Computed values

Compound  System  Theory  Remark  Length of the new H-Al bond in the product [Å]
amorphous Al₂O₃ with 7.2 OH/nm²  reaction C6H6N* + H2 → aniline + H* at a full inhibitor layer of aniline (bound by aniline + OH* → C6H6N* + H2O; 4.5 per nm²), 1.11 nm² cell  r2SCAN+rVV10  one patch of a glass that a learned potential made; the slab has a lower form  1.68